First-principles data

Task: estimate the r²SCAN result for Pb3Si4Ge7 (R3m) (remark: doubtful; metallic, and in good metals electrons carry most of the heat; the lattice part leaves out scattering by electrons, so may be too high).
Answer: lattice thermal conductivity along the c axis at 300 K 3.132 W/(m K)

Task: estimate the GGA-PBEsol result for In3Al2As3Sb2 (R3m) (remark: doubtful).
Answer: lattice thermal conductivity along the c axis at 300 K 4.782 W/(m K)

Q: What does r²SCAN+D3(BJ) give for ZrSnS4 (P-3m1) (1/1 superlattice) (remark: doubtful: two programs disagree under rev-vdW-DF2)?
A: The lattice thermal conductivity along the c axis at 300 K is 2.241 W/(m K).

Task: estimate the GGA-PBEsol result for In3Al2P4Sb (R3m) (remark: doubtful).
Answer: lattice thermal conductivity along the c axis at 300 K 19.84 W/(m K)